{"compound": "amorphous InGaZnO4", "system": "In atom (bonded to 6 O; 3.57 Å from the defect) at an O vacancy holding one H (charge -1; as H on metal; the missing O was bonded to 1 In and 3 Ga; nearest metals Ga at 2.0 Å, Ga at 2.2 Å, Ga at 2.5 Å, In at 2.5 Å and In at 2.9 Å)", "method": "LAK on r2SCAN geometries", "remark": "such values missed their lab check, which had only other elements; a learned potential made the glass; metals trap two of the electrons, and in HSE06 such forms are almost never as stable as charge +1", "quadrupole coupling C_Q of ¹¹⁵In [MHz]": 209}